r2SCAN+rVV10 gives Ba2 Cu1 S5 Te1 (space group Cmc21, #36) a me* of 1.50 m_0.

r2SCAN+rVV10 gives At2 Si1 Sm2 (space group R-3m, #166) a me* of 0.29 m_0.

r²SCAN gives LiCd2(SeO3)2(OH) (space group P21/c) a me* of 1.40 m_0.

r2SCAN+rVV10 gives CoTeBr (space group R3m) a me* of 0.83 m_0.

r2SCAN+rVV10 predicts that Ac1 Ce1 Cs2 S4 (space group P2/m, #10) has a me* of 1.10 m_0.

r2SCAN+U gives Mg2 O8 V3 (space group P63mc, #186) a me* of 4.20 m_0.

r²SCAN predicts that Gd2 O6 Ru1 (space group C2/c, #15) has a me* of 14.00 m_0.

r²SCAN predicts that Ca1 F4 Sr1 (space group I41/amd, #141) has a me* of 0.55 m_0.

r²SCAN gives BaTm2O4 (space group Pnma) a me* of 0.62 m_0.

r2SCAN+rVV10 gives Cs3 La2 Np1 Se6 (space group C2/m, #12) a me* of 0.59 m_0.

r2SCAN+rVV10 predicts that TlAgTeBr6 (space group P312) has a me* of 0.89 m_0.

r2SCAN+rVV10 predicts that Na1 Np1 Pb2 Te4 (space group P2/m, #10) has a me* of 3.70 m_0.

r²SCAN gives F6 Hg1 Sr2 (space group Immm, #71) a me* of 0.76 m_0.

r²SCAN gives Ga1 Mg2 Mn1 N4 (space group Pmn21, #31) a me* of 1.10 m_0.

r²SCAN predicts that copper germanate (space group R-3, #148) has a me* of 8.20 m_0.

r2SCAN+rVV10 predicts that C10H16N4O8P2 (space group P-1, #2) has a me* of 20.00 m_0.

r²SCAN gives AuScO2 (space group P63/mmc) a me* of 0.70 m_0.

r2SCAN+rVV10 gives Rb3Na2I3Cl2 (space group I4/mmm) a me* of 0.37 m_0.

r²SCAN predicts that BaPbSn (space group P3m1) has a me* of 0.08 m_0.

r2SCAN+rVV10 predicts that Br2 Se2 V1 (space group P-1, #2) has a me* of 6.00 m_0.

r²SCAN predicts that S6 Tb1 Y3 (space group P21/m, #11) has a me* of 0.78 m_0.

r2SCAN+U gives K4 O12 Pa1 U3 (space group Im-3m, #229) a me* of 2.50 m_0.

r2SCAN+rVV10 gives Ba2 H6 O6 Pb1 (space group R-3, #148) a me* of 2.00 m_0.

r²SCAN predicts that Al1 Ge1 La1 O5 (space group C2/c, #15) has a me* of 0.44 m_0.

r²SCAN gives Al1 Ba2 O6 Ru1 (space group R-3m, #166) a me* of 2.90 m_0.

r²SCAN gives Ag1 Ba1 S2 Sc1 Se1 (space group Cmcm, #63) a me* of 1.00 m_0.

r²SCAN gives Nb1 O6 Rb1 U1 (space group Imma, #74) a me* of 26.00 m_0.

r²SCAN predicts that Dy1 Li3 S6 Sm2 (space group C2/m, #12) has a me* of 0.47 m_0.

r²SCAN gives K1 Np1 O5 Sr2 (space group Immm, #71) a me* of 33.00 m_0.

r2SCAN+rVV10 gives As1 Eu1 Na3 Sb2 Sr2 (space group Amm2, #38) a me* of 0.28 m_0.

r²SCAN gives Zn3GaB6PO12 (space group R3m) a me* of 0.61 m_0.

r2SCAN+rVV10 predicts that Au1 Br2 Cl2 Tl1 (space group C2/c, #15) has a me* of 5.00 m_0.